Simulation summary

At the HSE06 on r2SCAN geometries level, an O atom (bonded to 2 In and 1 Ga; 3.38 Å from the defect) at an O vacancy holding two H (charge 0; as two H on metals; the missing O was bonded to 3 In and 1 Ga; nearest metals Ga at 1.9 Å, In at 2.3 Å, In at 2.4 Å, In at 2.8 Å and In at 3.6 Å) in a-InGaZnO₄ (low density, 5.53 g/cc) (remark: such values missed their lab check; a learned potential made the glass; includes a lasting rearrangement of the glass) shows an oxygen-17 quadrupolar coupling C_Q of 5.27 MHz.